First-principles data

Within r²SCAN, CaMnGa4 (Pmma, orthorhombic) is found to have an electron occupation of the 3d subshell per manganese atom of 5.8, an occupied Mn 3d band centre relative to EF of -2.48 eV, an electron occupation of the 4s subshell per gallium atom of 1.2, an occupied Ga 4s band centre relative to EF of -6.17 eV, an electron occupation of the 4p subshell per gallium atom of 2.3 and an occupied Ga 4p band centre relative to EF of -3.28 eV.
La2AuSe (Cmcm) was studied in r2SCAN+rVV10, where its average Bader volume per La atom equals 23.6 Å^3, its average Bader volume per Au atom equals 32.3 Å^3 and its average Bader volume per Se atom equals 32.5 Å^3.
Within r2SCAN+rVV10 shifted to the HSE06 gap, C11H10N4O (Aea2) is found to have an index of refraction for a-polarized light (589 nm) of 1.70, a real part of the refractive index for E ∥ b at 589 nm of 2.08 and a refractive index n in the crystallographic c direction at λ = 589 nm of 1.96.
Within r²SCAN, Ti4MoN4 (I4/m, tetragonal) is found to have a partial DOS of Ti 3d states at EF per eV and Ti atom of 0.38, a partial DOS of Mo 4d states at EF per eV and Mo atom of 0.69 and a partial DOS of N 2p states at EF per eV and N atom of 0.070.